First-principles data

crystal, symmetry, system, method, remark, result
Cd4Se3S, Pmn21, Ag on Cd's site, "the study of a defect (r2SCAN+rVV10, along one configuration coordinate)", -, defect emission linewidth (FWHM) at room temperature 0.24 eV; Huang-Rhys factor of the defect 9.0
Ag2GaTe3, Cc, (001) surface, r2SCAN+rVV10, -, surface energy per unit area 0.36 J/m^2
(110)-oriented In2SSe2 surface, I41md, -, RPBE, relaxed again to a volume 13% larger than its try's, hydrogen adsorption energy calculated with the RPBE functional 0.37 eV
BaGd2NiO5, Immm, -, r2SCAN+U, -, computed VBM–CBM gap 2.64 eV
Ca2ZnGa3, Cm, interstitial B, r²SCAN, -, B–host binding energy for a single guest atom -1.78 eV; effective volume of one added boron atom 8.4 Å³; Δμ_tot of the cell upon incorporation of a single B atom 0.00 μB
AgPPtS2, Cmc21, -, r²SCAN, -, E_form -0.44 eV atom⁻¹
N4Sc2Zr3, C2/m, -, r2SCAN+rVV10, -, V/N 13.1 Å³/atom
BaO3Sn, R-3, -, a fit to the RPA's screening (on r2SCAN's bands), -, range-separation parameter 1.37 Å⁻¹
Cu15Lu16O48V, P1, -, r2SCAN+U, -, E_form -2.34 eV atom⁻¹
HoInTe2, R-3m, -, r2SCAN+rVV10, -, compression modulus 34 GPa
YWC2, Pnma, (001) surface, GGA-PBEsol, -, electron work function 4.53 eV
PrAuPb, P63/mmc, -, r²SCAN, -, V/N 26.8 Å³/atom
NiSSn, P213, -, HSE, -, computed VBM–CBM gap 0.13 eV
orthorhombic SiP2, Pbam, -, r2SCAN+rVV10, -, E_form -0.15 eV atom⁻¹
(01-12)-oriented HfN5Zr4 surface, R-3m, -, r²SCAN, "on (01−12), C next to Zr, H to N", r2SCAN energy of CH4 fragments coadsorbed on neighboring sites -0.20 eV
Sc4BSe3, Cmmm, -, r2SCAN+rVV10, -, Wulff shape elongation 1.07; flatness of the Wulff polyhedron 1.02; fraction of the Wulff shape covered by the predominant {hkl} family 67 %; mean specific surface energy of the Wulff polyhedron 0.884 J/m^2; formation energy E_f of 5 nm NPs -1.432 eV atom⁻¹; equilibrium crystal shape (ECS) sphericity Ψ 0.81